Simulation summary

Task: estimate the vdW-DF3-opt1 result for YAgCuIn (space group #216).
Answer: bulk modulus B_0 93 GPa

Task: estimate the r2SCAN meta-GGA result for Li3MgPt4Zn4 (space group Cm).
Answer: bulk modulus B_0 116 GPa

Q: What does r2SCAN+D3(BJ) give for P2Te3 (space group #164) (with the lattice vectors of As2Te3)?
A: The bulk modulus B_0 is 16 GPa.

Q: What does SevenNet-0 (machine-learned potential) give for Ag2InSbSe4 (space group Cmme)?
A: The bulk modulus B_0 is 55 GPa.

Task: estimate the PET-OMat-S (machine-learned potential) result for KErS2 (space group #194).
Answer: bulk modulus B_0 43 GPa

Q: What does PET-OMat-S (machine-learned potential) give for MgScSi6 (space group #123)?
A: The bulk modulus B_0 is 77 GPa.

Task: estimate the SevenNet-l3i5 (machine-learned potential) result for ZrNi2Si (space group #194).
Answer: bulk modulus B_0 171 GPa

Task: estimate the GGA-PBEsol result for RbAgC2 (space group #123).
Answer: bulk modulus B_0 30 GPa

Task: estimate the GGA-PBEsol result for TiZrW2C4 (space group #10).
Answer: bulk modulus B_0 318 GPa

Task: estimate the MACE-MPA-0 (machine-learned potential) result for SrSnS3 (space group #221).
Answer: bulk modulus B_0 60 GPa

Q: What does PET-OMat-S (machine-learned potential) give for WV2CN2 (space group #139)?
A: The bulk modulus B_0 is 300 GPa.

Q: What does GGA-PBEsol give for RbAlAsH (space group #186) (with the lattice vectors of RbAlPH)?
A: The bulk modulus B_0 is 48 GPa.

Q: What does HSE06 hybrid DFT give for Rb2NiCl5 (space group #107)?
A: The bulk modulus B_0 is 11 GPa.

Task: estimate the GGA-PBEsol result for Ta2Ge (space group #139).
Answer: bulk modulus B_0 199 GPa

Q: What does PET-OMat-S (machine-learned potential) give for LaCu2Ga2 (space group #129) (with the lattice vectors of LaIr2Ga2)?
A: The bulk modulus B_0 is 70 GPa.

Q: What does PET-OMAD-S (machine-learned potential) give for TeSe (space group Fm-3m)?
A: The bulk modulus B_0 is 58 GPa.

Q: What does HSE06 hybrid DFT give for NbRu5Ge4 (space group #123)?
A: The bulk modulus B_0 is 256 GPa.

Task: estimate the GGA-PBEsol result for RbCuF6 (space group #148).
Answer: bulk modulus B_0 17 GPa

Task: estimate the rev-vdW-DF2 result for Y2SSe2 (space group #160).
Answer: bulk modulus B_0 32 GPa

Q: What does PET-OMat-S (machine-learned potential) give for Zr2Fe2Cu (space group #15)?
A: The bulk modulus B_0 is 135 GPa.

Task: estimate the MACE-MPA-0 (machine-learned potential) result for CoRh3Bi4P4 (space group P1).
Answer: bulk modulus B_0 97 GPa

Q: What does SevenNet-l3i5+D3(BJ) (machine-learned potential) give for CsGdSeS (space group P2/m)?
A: The bulk modulus B_0 is 37 GPa.

Task: estimate the HSE06+D3(BJ) result for Mg4S2I3Br (space group #8).
Answer: bulk modulus B_0 32 GPa

Task: estimate the HSE06 hybrid DFT result for HfAgGe2 (space group #129).
Answer: bulk modulus B_0 118 GPa